{"formula": "GaAlB2N4", "sg": "P3m1", "xc": "vdW-DF3-opt2", "E_form [eV/atom]": -0.9}
{"formula": "Ca2BiPO6", "sg": "Cmc21", "xc": "OFR2", "E_form [eV/atom]": -2.5}
{"formula": "BeCd3Te3Se", "sg": "R3m", "xc": "r2SCAN meta-GGA", "E_form [eV/atom]": -0.6}
{"formula": "Ta3Si2", "sg": "P4/mbm", "xc": "HSE06 hybrid DFT", "remark": "doubtful: it includes the strain energy of another functional's geometry", "E_form [eV/atom]": -0.7}
{"formula": "LiSrHTa2O7", "sg": "Ama2", "xc": "SevenNet-l3i5 (machine-learned potential)", "E_form [eV/atom]": -2.7}
{"formula": "TiSe2", "sg": "P63/mmc", "xc": "TM", "remark": "doubtful: it includes the strain energy of another functional's geometry", "E_form [eV/atom]": -1.1}
{"formula": "MgYAlGe2", "sg": "P3m1", "xc": "GGA-PBEsol", "E_form [eV/atom]": -0.5}
{"formula": "InSn5", "sg": "Cmmm", "xc": "HSE06 hybrid DFT", "remark": "doubtful: it includes the strain energy of another functional's geometry", "E_form [eV/atom]": 0.1}
{"formula": "MgSc5Se6", "sg": "C2/m", "xc": "GAM", "remark": "doubtful: it includes the strain energy of another functional's geometry", "E_form [eV/atom]": -0.9}
{"formula": "TaTe4", "sg": "P4/mcc", "xc": "r2SCAN meta-GGA", "E_form [eV/atom]": -0.3}
{"formula": "Sc4C2SbTe", "sg": "P-6m2", "xc": "r2SCAN+SOC", "remark": "doubtful: it includes the strain energy of another functional's geometry", "E_form [eV/atom]": -1.0}
{"formula": "InAl2Ga2Sb5", "sg": "Imm2", "xc": "r2SCAN meta-GGA", "E_form [eV/atom]": -0.2}
{"formula": "Zr3TiNi8", "sg": "Immm", "xc": "PET-OMat-S (machine-learned potential)", "E_form [eV/atom]": -0.4}
{"formula": "HfPt8", "sg": "I4/mmm", "xc": "vdW-DF2", "remark": "doubtful: it includes the strain energy of another functional's geometry", "E_form [eV/atom]": -0.4}
{"formula": "BaMg2Ge2", "sg": "I4/mmm", "xc": "DFT-LDA", "remark": "doubtful: it includes the strain energy of another functional's geometry", "E_form [eV/atom]": -0.6}
{"formula": "SnGeO3", "sg": "P21/c", "case": "2D sheet, 1-layer", "xc": "rVV10", "E_form [eV/atom]": -1.5}
{"formula": "VS2N3Cl2", "sg": "P-1", "xc": "rev-vdW-DF2", "E_form [eV/atom]": -0.4}
{"formula": "Ni8BC3", "sg": "P422", "xc": "HSE06 hybrid DFT", "E_form [eV/atom]": 0.4}
{"formula": "MgFe6P4", "sg": "P-6m2", "xc": "r2SCAN meta-GGA", "E_form [eV/atom]": -0.3}
{"formula": "Ca4Ag16BiSb3", "sg": "P-43m", "xc": "r2SCAN+SOC", "remark": "doubtful: it includes the strain energy of another functional's geometry", "E_form [eV/atom]": -0.2}
{"formula": "Ni4In2SnBi5", "sg": "P-42m", "xc": "PET-OMat-S (machine-learned potential)", "E_form [eV/atom]": 0.0}
{"formula": "CsKNaI3", "sg": "C2/m", "xc": "MACE-MPA-0 (machine-learned potential)", "E_form [eV/atom]": -1.5}
{"formula": "Mn2FePd3Ni3", "sg": "R32", "xc": "GGA-PBEsol", "remark": "not the ground state", "E_form [eV/atom]": 0.1}
{"formula": "Bi5Sb3S12", "sg": "Pm", "xc": "r2SCAN+D3(BJ)", "E_form [eV/atom]": -0.5}
{"formula": "HfZrS2Te2", "sg": "P2/m", "case": "2D sheet, 1-layer", "xc": "optB88-vdW", "remark": "doubtful: it includes the strain energy of another functional's geometry", "E_form [eV/atom]": -1.3}
{"formula": "MnNiSeS3", "sg": "Cm", "xc": "GAM", "remark": "doubtful: it includes the strain energy of another functional's geometry", "E_form [eV/atom]": 0.1}
{"formula": "NiTa2S6", "sg": "C2/m", "case": "2D sheet, 1-layer", "xc": "rVV10", "E_form [eV/atom]": -0.9}
{"formula": "Mg2Al3GaO8", "sg": "Cm", "xc": "r2SCAN meta-GGA", "E_form [eV/atom]": -3.0}
{"formula": "BaPtAuAsSb", "sg": "P4/nmm", "xc": "r2SCAN meta-GGA", "E_form [eV/atom]": -0.8}
{"formula": "Bi4Sb2Se4S2Te3", "sg": "P-1", "xc": "r2SCAN meta-GGA", "remark": "doubtful: it includes the strain energy of another functional's geometry", "E_form [eV/atom]": -0.3}
{"formula": "Pb3CdS2Se2", "sg": "R-3m", "xc": "DFT-LDA", "remark": "doubtful: it includes the strain energy of another functional's geometry", "E_form [eV/atom]": -0.5}
{"formula": "Ti3Mn5", "sg": "Im-3m", "xc": "DFT-LDA", "remark": "doubtful: it includes the strain energy of another functional's geometry", "E_form [eV/atom]": -0.2}